HSE gives trigonal I1 Na1 Ni1 O6 in P312, No. 149 a calculated largest Eg near the Fermi energy of 3.291 eV and a calculated energy gap between occupied and unoccupied states of 3.291 eV.
OFR2 predicts that cubic Al1 Mn1 Nb1 Ru1 in F-43m, No. 216 has a net spin moment of 0.24 μB/atom.
HSE gives As substituting for Se (site 5 of 6) in MgCdSe2 in P3m1 (1 in 24) a calculated largest Eg near the Fermi energy of 1.535 eV, a calculated energy gap between occupied and unoccupied states of 0.000 eV, a M_tot per cell of 1 μB and a highest spin magnetic moment among all atomic sites of 0.339 μB.
DFT-LDA predicts that SnS in Cmc21 (remark: doubtful: it includes the strain energy of another functional's geometry) has a ΔHf of -0.54 eV atom⁻¹. Measurements on SnS (Pnma) find a formation enthalpy of -24.3 kcal/mol, or -0.527 eV/atom (298 K).
r2SCAN+D3(BJ) gives a sheet of Y2O2BrI in P4mm (1 layer) an energy of cleavage of 0.28 J m-2.
r²SCAN gives a neutral H interstitial in Mg2Hf2Ti in I4/mmm (25-atom cell) a DOS within ~0.4 eV of EF of 0.653 states/eV per atom.
rVV10 predicts that a substitutional Hg impurity at the Sb site in paraelectric SbSI (1-in-8 replacement) has a calculated largest Eg near the Fermi energy of 1.097 eV and a calculated energy gap between occupied and unoccupied states of 0.000 eV. In the lab, undoped SbSI (paraelectric, Pnma) shows an optical gap of 1.95 eV (300 K, optical absorption edge).
r2SCAN+rVV10 gives tetragonal ordered GaAs0.4Sb0.6 in I-4m2, No. 119 a V/N of 26.0 Å³/atom.
r²SCAN predicts that theta-Al2O3 in C2/m has a calculated bandgap of 5.57 eV. Experimentally, it has a band gap of 7.4 eV (θ).
rVV10 gives Co3NiO8 in R-3m a compression modulus of 80 GPa.
OFR2 gives a neutral Mo vacancy (6-fold site) in Mo10Si5P in C2 (32-atom cell, from the pure elements) (remark: doubtful: it includes the strain energy of another functional's geometry) a formation energy E_f of 1.08 eV.
HSE predicts that a substitutional Bi impurity at the Sn site (site 2 of 2) in tetragonal ordered Sn0.375Si0.625 in I-42m, No. 121 (1-in-15 replacement) (remark: doubtful: it includes the strain energy of another functional's geometry) has a substitutional energy of 1.35 eV.
GGA-PBEsol gives the (001) surface of UCuO4 in P21/c (11.4 Å film) a surface formation energy of 0.77 J m-2.
MGGAC gives monoclinic ordered In0.6Al0.3Ga0.1P0.4As0.6 in Pm, No. 6 a CBM effective mass of 0.15 m_e.
N12 gives monoclinic B2 Ba2 O6 Sr1 in C2/m, No. 12 a CBM effective mass of 0.66 m_e.
r²SCAN gives a substitutional Ga impurity at the Sb site in trigonal ordered Hf2BiSb0.5P0.5 in P-3m1, No. 164 (1-in-4 replacement) (remark: doubtful) a substitutional energy of -0.14 eV.